Simulation summary

When trigonal BeCd2Se3 (P3m1) is calculated with PBEsol, the θ_D^el is 214.5 K. We ran r2SCAN on fcc cobalt and found that its θ_D^el is 524.6 K. In experiments on it, the Debye temperature is 410 K (cubic). When orthorhombic strontium hydride is calculated with PBEsol, the θ_D^el is 372.5 K. When Ni (Fm-3m) is calculated with optB86b-vdW, the θ_D^el is 490.5 K. As measured, Ni (Fm-3m) has a Debye temperature of 441 K (calorimetric, from heat capacity at moderate temperatures). When trigonal tin monophosphide (P-3m1) is calculated with PBEsol, the θ_D^el is 214.8 K. When monoclinic Hg2Te3Zn (C2) is calculated with PBE, the θ_D^el is 124.3 K. We ran r²SCAN+D4 on gamma-silver sulfide iodide and found that its θ_D^el is 154.8 K. We ran PBEsol on trigonal LuO3Y (P3m1) and found that its θ_D^el is 356.9 K. We ran PBEsol on rhombohedral Mg6SSe5 (R3) and found that its θ_D^el is 249.8 K. We ran PET-OMat-S (machine-learned potential) on rhombohedral CoCu (R-3m) and found that its θ_D^el is 415.2 K. We ran r2SCAN on AgInTe2 (P-4m2) and found that its θ_D^el is 161.1 K. Experimentally, AgInTe2 (I-42d) has a Debye temperature of 155.9 K (extrapolated to 0 K). We ran PET-OMAD-S (machine-learned potential) on monoclinic Al4AsPSb2 (Cm) and found that its θ_D^el is 332.5 K. When gallium nitride is calculated with PBE, the θ_D^el is 610.7 K. In the lab, GaN (P63mc) shows a Debye temperature of 600 K (298 K). We ran PBE on hcp aluminum and found that its θ_D^el is 362.6 K. In experiments on Al (phase not stated), the Debye temperature is 398 K (19 to 773 K, calorimetric, fit over the temperature range). When monoclinic NbO4Ti (P21/c) is calculated with MACE-MPA-0 (machine-learned potential), the θ_D^el is 566.8 K. We ran PBE on rhombohedral Si2TaZr (R-3m) and found that its θ_D^el is 349.2 K.